Simulation summary

Formula & Case & Functional & Remark & Electrostatic potential difference at -2 V/nm (above minus below, excluding the applied field's own drop) [mV] & Electrostatic potential difference at -1 V/nm (above minus below, excluding the applied field's own drop) [mV] & Electrostatic potential difference at -0.4 V/nm (above minus below, excluding the applied field's own drop) [mV] & Electrostatic potential difference at 0 V/nm (above minus below, excluding the applied field's own drop) [mV] & Electrostatic potential difference at 0.4 V/nm (above minus below, excluding the applied field's own drop) [mV] & Electrostatic potential difference at 1 V/nm (above minus below, excluding the applied field's own drop) [mV] \\
\hline
a 4-layer stack of MoS2 in AbA BcB CaC AbA stacking & sites lettered from the bottom, anions in capitals, in an applied vertical field D/ε0, positive upward, atoms held fixed, steps are vacuum above minus below, without the applied field's own drop & r2SCAN+rVV10 & not checked against measurements & -4280.0 & -2223.2 & -989.5 & -166.9 & 655.6 & 1889.2 \\